DFT results

Calculations on tetragonal Ta₅Re₂Os₈Al₅ (I4/m, no. 87) with r²SCAN yield a bulk modulus B0 of 286 GPa. With PBEsol, we obtain for CrCoAl2 (P4/mmm) a bulk modulus B0 of 138 GPa. Calculations on orthorhombic Th₂Rh₂Ga (Immm, no. 71) with r²SCAN yield a bulk modulus B0 of 125 GPa. With r2SCAN+U, we obtain for orthorhombic WO₂ (Pbcn, no. 60) a bulk modulus B0 of 243 GPa. With r²SCAN, we obtain for cubic MnPd₇Be₈ (Pm3̄m, no. 221) a bulk modulus B0 of 169 GPa. With r2SCAN+U, we obtain for LiFeGeO4 (Pc) a bulk modulus B0 of 54 GPa. Calculations on rhombohedral LiAsF₆ (R3̄, no. 148) with r²SCAN yield a bulk modulus B0 of 22 GPa. With r2SCAN+rVV10, we obtain for cubic CaSn₃Se₄ (Pm3̄m, no. 221) a bulk modulus B0 of 55 GPa.